At the PBEsol level, TiBaO3 in I4/m, no. 87 shows a hole effective mass mh* harmonically averaged over directions of 2.159 m_0.